First-principles data

We ran r²SCAN+rVV10 on the (100) facet of tetragonal TiPdNiAu [I4̄m2] (7.7 Å thick layer) and found that its surface energy is 2.41 J/m2.